N12 gives a sheet of MoVS4 a workfunction of 5.87 eV. BEEF-vdW predicts that the (110) surface plane of B1 ScSe (thickness t = 3.8 Å) has a workfunction of 3.38 eV. DFT (r2SCAN) predicts that the (110) surface plane of tetragonal ScAg4 in I4/m (thickness t = 13.8 Å) has a workfunction of 4.21 eV. rev-vdW-DF2 gives a sheet of monoclinic ordered WSe1.5Te0.5 in Pm (2-layer) (remark: doubtful) a workfunction of 5.22 eV. DFT-PBEsol predicts that the (010) surface plane of orthorhombic TaNb2Mo3 in Cmmm (thickness t = 4.6 Å) has a workfunction of 4.64 eV. r²SCAN+SOC gives the (001) surface plane of orthorhombic Zr2BN in Cmcm (thickness t = 8.0 Å) a workfunction of 3.17 eV. hybrid DFT (HSE06) gives the (110) surface plane of L21 GdPd2In (thickness t = 4.8 Å) a workfunction of 3.01 eV. hybrid DFT (HSE06) predicts that the (11-20) surface of Sc5C in R-3m (8.1 Å film) has a workfunction of 3.12 eV. DFT-PBEsol predicts that the (10-10) surface of Sc3RuRh2Ga3 in P-62m (18.9 Å film) has a workfunction of 3.96 eV. DFT (LDA) predicts that the (11-20) surface plane of hexagonal CaZnSi in P6_3/mmc (thickness t = 4.2 Å) has a workfunction of 3.05 eV. HSEsol gives the (10-10) surface of Ti3AsSe3 in P63/m (8.5 Å film) a workfunction of 4.56 eV. DFT-PBEsol gives the (110) surface plane of cubic LaYRuCu in F-43m (thickness t = 9.8 Å) a workfunction of 2.97 eV. hybrid DFT (HSE06) gives a (110) film of Ru2AuAl3 (~11 Å thick, indexed on the ordered crystal's axes, outermost Al replaced by Mg) a workfunction of 4.23 eV. r²SCAN+rVV10 gives the (100) surface plane of monoclinic RuNi4Al5 in C2/m (thickness t = 11.8 Å) a workfunction of 4.40 eV. TM gives the (100) surface plane of tetragonal IrRh2Zn in I-4m2 (thickness t = 5.7 Å) a workfunction of 5.05 eV. DFT-PBEsol gives the (100) surface plane of tetragonal Ti3SnC in P4/mbm (thickness t = 8.9 Å) a workfunction of 2.92 eV. DFT-PBEsol predicts that the (100) surface plane of tetragonal GdPt2Ge2 in P4/nmm (thickness t = 4.3 Å) has a workfunction of 3.98 eV. DFT-PBEsol gives the (11-20) surface plane of hexagonal VMoN2 in P-6m2 (thickness t = 4.2 Å) a workfunction of 4.05 eV. DFT (LDA) predicts that the (001) surface plane of monoclinic LaGa3 in C2/m (thickness t = 6.9 Å) has a workfunction of 4.18 eV. DFT-PBEsol predicts that the (100) surface of YCo4Sn6 in I-42m (9.9 Å film) has a workfunction of 4.32 eV. HSE12s+SOC predicts that the (110) surface plane of monoclinic CaMgAuIn in C2/m (thickness t = 8.2 Å) has a workfunction of 3.79 eV. SOGGA gives the (110) surface plane of monoclinic Pd5Zn6 in C2/m (thickness t = 10.5 Å) a workfunction of 4.17 eV. N12 gives the (110) surface plane of tetragonal HfZr2Ti2N5 in I4mm (thickness t = 6.6 Å) a workfunction of 2.15 eV. optB88-vdW predicts that the (100) surface plane of tetragonal BaIr2As2 in I4/mmm (thickness t = 6.1 Å) has a workfunction of 3.47 eV.